{"compound": "Ti on top of GaSb(001)", "method": "r²SCAN with HSE06 band edges", "remark": "this method failed a lab check: a barrier's change between two contacts on one III–V crystal; this method failed a lab check: a barrier's change between two nitrides or other such compounds on Si or Ge", "Schottky barrier to the conduction band [eV]": 0.34, "Schottky barrier to the valence band [eV]": 0.19}
{"compound": "Pm-3m Ti3InN(110) on P4/mbm Hf3Si2(110)", "method": "r²SCAN+rVV10", "work of separation W_sep [J m-2]": 4.34, "minimum interfacial distance [Å]": 2.52, "contact potential Vc [eV]": -0.95}
{"compound": "SrS2(112) on a Cu3TaTe4(110) substrate", "method": "r²SCAN+rVV10 with HSE06 band edges", "valence-band offset (SrS2 minus Cu3TaTe4) [eV]": -0.30, "conduction-band offset (SrS2 minus Cu3TaTe4) [eV]": 0.44}
{"compound": "MgAg(110) on Sb2Te3(0001)", "method": "r²SCAN+rVV10", "remark": "this method failed a lab check: work of separation", "work of separation W_sep [J m-2]": 0.74}
{"compound": "TiC(111) contact to 4H-SiC(000-1) with interstitial H at the interface", "system": "areal density 3.05 × 10¹⁴ cm⁻²", "method": "HSE06", "remark": "a lone dopant may differ; an idealized interface; the same calculation in r2SCAN failed its lab check on Si and Ge", "ΔΦBn (doped − undoped) [eV]": 0.09}
{"compound": "Ag(001) on MgWO4(−111) (wolframite structure)", "method": "r²SCAN+rVV10 with HSE06 band edges", "Schottky barrier to the conduction band [eV]": 0.50}
{"compound": "LiGa(110) on Mg3P2(110)", "method": "r²SCAN+rVV10", "remark": "this method failed a lab check: work of separation", "work of separation W_sep [J m-2]": 1.18}
{"compound": "HfSi(001) on Gd3BiO3(001)", "method": "r²SCAN+rVV10", "minimum interfacial distance [Å]": 2.15, "dipole potential step across the interface [eV]": 1.43}